Simulation summary

## Mn2FeV3(PO4)6 (P1, triclinic)
r2SCAN+U results
elastic constant C44: 65.0 GPa
elastic constant C55: 58.0 GPa
elastic constant C66: 60.0 GPa
elastic constant C14: 1.6 GPa
elastic constant C15: -3.0 GPa
elastic constant C16: 0.7 GPa